## SnGa₄S₇ in No. 31
DFT (r2SCAN) results
nearest-neighbour Ga–S distance: 2.21 Å
nearest-neighbour Sn–S distance: 2.66 Å

## HfAl₂Sr₃O₈ in No. 164
DFT (r2SCAN) results
m_n* parallel to the (001) plane: 0.45 m0
electron effective mass along c: 0.54 m0

## Ga₂PtRhCa in No. 119
DFT (r2SCAN) results
Drude plasma frequency: 4.72 eV
rms Fermi velocity ⟨v_F²⟩^(1/2): 6.48 ×10⁵ m/s
bulk resistivity × electron mean free path: 14.9 ×10⁻¹⁶ Ω m²
minimum plasma frequency: 4.27 eV
maximum plasma frequency: 5.50 eV
resistivity scaling figure of merit ρλ for the best axis: 11.7 ×10⁻¹⁶ Ω m²

## W₂TaSi₆ in No. 21
DFT (r2SCAN) results
average QTAIM charge of Ta: 0.90 e
average QTAIM charge of W: 0.19 e
average QTAIM charge of Si: -0.21 e

## Sr3SbP in Pnma
r2SCAN+rVV10 shifted to the HSE06 gap results
refractive index in the long-wavelength limit: 2.72
optical permittivity ε_opt: 7.39
optical constant n at 589 nm: 3.50
zero-frequency electronic birefringence Δn(0): 0.068
double refraction for 589 nm light: 0.230
direct optical absorption onset E_onset at 1 μm⁻¹: 1.77 eV

## Tl₃PS₄ in No. 62
r2SCAN+rVV10 shifted to the HSE06 gap results
index of refraction for a-polarized light (589 nm): 2.81
index of refraction for b-polarized light (589 nm): 2.82
n (E ∥ c, λ = 589 nm): 2.81

## Al₅Rh in No. 140
DFT (r2SCAN) results
K_0: 111 GPa

## Zn₄Pt₃PdCa₂ in No. 115
DFT (r2SCAN) results
D(E_F) with spin-orbit interaction: 0.32 per eV per atom

## C₁₈H₁₀N₂S₂ in No. 31
r2SCAN+rVV10 shifted to the HSE06 gap results
index of refraction for a-polarized light (589 nm): 2.33
index of refraction for b-polarized light (589 nm): 2.29
n (E ∥ c, λ = 589 nm): 1.80

## SnHf₄Ge in No. 124
DFT (r2SCAN) results
5d orbital population per Hf atom (occupied states): 3.1
centroid of the occupied Hf 5d PDOS (E_F = 0): -1.60 eV
5s orbital population per Sn atom (occupied states): 1.2
centroid of the occupied Sn 5s PDOS (E_F = 0): -8.34 eV
5p orbital population per Sn atom (occupied states): 3.0
centroid of the occupied Sn 5p PDOS (E_F = 0): -3.38 eV

## C₁₆H₂₀INO₂ in No. 2
r2SCAN+rVV10 results
energy above the convex hull: 164 meV atom⁻¹
cohesive energy (E_coh): 4.72 eV/atom
ρ: 1.67 g/cm^3
spin-orbit-corrected formation energy per atom: -0.167 eV/atom

## Np₂LaLiO₈ in No. 65
DFT (r2SCAN) results
formation energy from the elements: -3.07 eV/atom

## MnZr₆Sb₂ in No. 189
DFT (r2SCAN) results
formation energy from the elements: -0.55 eV/atom

## CuNi₂Ba in No. 166
DFT (r2SCAN) results
V_zz at the Ba nucleus: -12.8 ×10²¹ V/m²
EFG asymmetry (Ba): 0.00
absolute value of eQV_zz/h at the barium nucleus: 73.0 MHz
position of the highest-frequency peak in the barium NQR spectrum: 36.5 MHz
V_zz at the Ni nucleus: 3.05 ×10²¹ V/m²
EFG asymmetry (Ni): 0.00

## Sr2CaP2 in Ibam
r2SCAN+rVV10 results
energy above the convex hull: 49 meV atom⁻¹
cohesive energy (E_coh): 3.90 eV/atom
ρ: 3.09 g/cm^3

## Sn₃PdIr₂Y₃ in No. 189
DFT (r2SCAN) results
elastic modulus c11: 197 GPa
elastic modulus c12: 67.2 GPa
elastic modulus c13: 103 GPa
elastic modulus c33: 132 GPa
elastic modulus c44: 67.8 GPa

## Sn₃Bi₂Te₆ in No. 160
r2SCAN+rVV10 results
ε′(633 nm): 7.1
imaginary relative permittivity (2nk) at 633 nm: 33

## Cs2TlInCl6 in Fm-3m
r2SCAN+rVV10 results
formation energy from the elements: -1.82 eV/atom

## gallosilicate sodalite Ga₃Na₄Si₃O₁₂Cl
DFT (r2SCAN) results
elastic modulus c11: 85.5 GPa
elastic modulus c12: 47.4 GPa
elastic modulus c44: 30.1 GPa

## Al₆Cu₄Sr in No. 187
DFT (r2SCAN) results
V_zz at the Sr nucleus: -3.45 ×10²¹ V/m²
EFG asymmetry (Sr): 0.00
absolute value of eQV_zz/h at the strontium nucleus: 25.5 MHz
position of the highest-frequency peak in the strontium NQR spectrum: 4.25 MHz

## Al₂Ru₂YB in No. 123
DFT (r2SCAN) results
average volume of yttrium atoms by Bader partitioning: 15.8 Å^3
average volume of ruthenium atoms by Bader partitioning: 22.7 Å^3
average volume of aluminum atoms by Bader partitioning: 12.2 Å^3
average volume of boron atoms by Bader partitioning: 9.2 Å^3

## VFeNiRh in Pmmm
DFT (r2SCAN) results
ε_2 at 3 eV excluding the intraband (Drude) term: 23
ε_2 at 5 eV excluding the intraband (Drude) term: 6.9

## Mn₃TlK₄Br₁₂ in No. 229
r2SCAN+U+rVV10 results
formation energy from the elements: -1.40 eV/atom

## CaYMg2Au4 in R-3m
DFT (r2SCAN) results
nearest-neighbour Mg–Au distance: 2.95 Å
nearest-neighbour Y–Au distance: 2.95 Å
nearest-neighbour Ca–Au distance: 3.00 Å